{"compound": "dried a-SiO2 substrate with strained Si exposed at the surface and free OH at 1.4 groups/nm²", "system": "reaction SiH3Me → SiCH5* + H* (SiH3Me = methylsilane), supercell area of 1.45 nm²", "method": "r2SCAN+rVV10", "remark": "one patch of a glass that a learned potential made; the slab has a lower form", "interatomic distance across the newly formed H–Si bond in the relaxed product [angstrom]": 1.46, "interatomic distance across the newly formed Si–O bond in the relaxed product [angstrom]": 1.65}
{"compound": "Si(001)-2×1 surface with a single subsurface Ge atom beneath the reactive site, otherwise clean", "system": "reaction SiH2Cl* → SiHCl* + H* (decomposition of an adsorbed fragment; the group's H moves to a surface Si atom that is three or more bonds from its site, and its Si atom bonds to a surface Si atom that is two bonds from its site) at the two atoms of one dimer (Si-SiH2Cl and Si-Cl), surface supercell of 2.36 nm²", "method": "r2SCAN+rVV10", "remark": "a bare dimer is flat rather than buckled in some state", "interatomic distance of the newly created H-Si bond in the reaction product [angstrom]": 1.49, "Si–Si distance for the bond formed in the reaction, in the product [angstrom]": 2.41}